First-principles data

| Formula | Space group | System | Functional | Result | measured |
|---|---|---|---|---|---|
| Mg3CdO4 | Pm-3m | - | PET-OMat-S (machine-learned potential) | energy of mixing from MgO and CdO in the Fm-3m structure 127.3 meV/atom | - |
| corundum-type gallia | - | point defect O_{i}⁰, 40-atom cell, Ga-rich growth conditions | GGA-PBEsol | formation energy 6.1 eV | - |
| D019 Co3Mo | P63/mmc | point defect Fe_{Co}, 1-in-18 replacement | GGA-PBE | lattice constant a 5.102 Å; lattice constant c 4.085 Å; mean distance from the doped site to its 12 nearest neighbours 2.528 Å; change in volume per atom 0.046 % | - |
| CsI | Fm-3m | (001) surface, 11.5 Å film | r²SCAN | electron affinity 1.1 eV | CsI (Pm-3m): electron affinity = 0.1 eV |
| cobalt diiodide | P-3m1 | - | LDA | density of states within about 0.2 eV of the Fermi level 0.890 states/eV per atom; mean Fermi velocity 2.286 10⁵ m/s; spin polarisation near the Fermi level 86.80 %; largest spin moment on one atom 0.850 μB | - |
| stannite-type SnHgCu2Se4 | - | point defect Sn_{Se}⁰, 32-atom supercell, elemental reference states | r²SCAN | formation energy 1.7 eV | - |
| GaInO3 | R-3 | (0001) surface, 18.8 Å film | PBE0@PBE | ionization energy 7.9 eV | - |
| SnGe | P63mc | - | LDA | lattice constant a 4.270 Å; lattice constant c 7.028 Å; density 5.725 g/cm³; mean distance to the nearest neighbour 2.618 Å; shortest distance between two atoms other than H 2.618 Å | - |